- ReMo3Se8 (Imm2), As_Se (site 4 of 4), 1 out of 16: HSE06+D3(BJ) (remark: doubtful: it includes the strain energy of another functional's geometry) energy of substitution -0.02 eV
- Bi3Mg4Cs (P4/mmm), In_Mg, 1 out of 16: AM05 (remark: doubtful: it includes the strain energy of another functional's geometry) energy of substitution 0.78 eV
- Ga2SrTe4 (Cccm), Ba_Sr, 1 out of 4: SevenNet-l3i5 (machine-learned potential) energy of substitution -0.34 eV
- Sn4SeTe3 (P2/c), N substituting for Se, 1 in 4: TM (remark: doubtful: it includes the strain energy of another functional's geometry) energy of substitution 2.31 eV
- Fe3C-type Pt3Si, Al_Si, 1 out of 8: hybrid DFT (HSE06) energy of substitution -0.55 eV
- SnAu4Sr (F-43m), Ba_Sr, 1 out of 4: DFT (r2SCAN) energy of substitution 0.25 eV
- RhRuCaC2 (I-4m2), Mn_Ru, 1 out of 5: hybrid DFT (HSE06) energy of substitution 1.43 eV
- Pd4Ni2Ge2Si (Amm2), Zn substituting for Pd (site 1 of 3), 1 in 16: optB88-vdW (remark: doubtful: it includes the strain energy of another functional's geometry) energy of substitution 0.80 eV
- ordered MoVS2.5Te1.5 (Cm), Sb_Te (site 3 of 3), 1 out of 6: r2SCAN+D3(BJ) energy of substitution 0.55 eV
- tetragonal Cu3AsS4, Se_Cu (site 1 of 2), 1 out of 12: hybrid DFT (HSE06) (remark: doubtful: a missing or small moment may come from starting with too little spin, or none) energy of substitution 3.07 eV
- GeSb2Se2Te2 (Cm), I_Te (next to 3 Sb), 1 out of 12: rMS-RPBEl (remark: doubtful: it includes the strain energy of another functional's geometry) energy of substitution 0.68 eV
- ScCuGa2 (P4/mmm), W substituting for Sc, 1 in 8: TM (remark: doubtful: it includes the strain energy of another functional's geometry) energy of substitution 1.47 eV